Calculated properties

## a-InGaZnO4 (low density, 5.24 g/cc), O atom (bonded to 1 In and 2 Ga at 1.82 to 2.07 Å), melt-quench model no. 5, without defects
r2SCAN with semicore states results
remark: such values missed their lab check; a learned potential made the glass
¹⁷O QCC (C_Q): 5.80 MHz